DFT results

r²SCAN with the gap of HSE06, with independent particles predicts that Al3Te5 (P21/c) has a thin-film extinction coefficient (k) at λ = 248 nm of 2.04 and a thin-film refractive index (n) at λ = 248 nm of 3.00.
r2SCAN predicts that YSnI (P4/nmm) has an ωp,mid/ωp,max (principal values) of 1, a solar absorptance of a flat surface of 60 %, a daylight transmittance at a film thickness of 200 nm of 0.00 %, a localized surface plasmon resonance quality factor −ε1/ε2 at 555 nm of 0.00, a reflectance at 555 nm of 35 % and a reflectance difference between polarizations at 555 nm of 5 points.
r²SCAN+rVV10 gives AgBi8Cu7O8Se2S6 (Pmm2) a calculated density of 8.56 g/cm^3, an energy above the lowest-energy combination of other phases of 12 meV/atom and an atomization energy per atom of 3.88 eV/atom.
r²SCAN+U gives Mg6Ni5O12 (P31) a heat of formation of -2.11 eV/atom.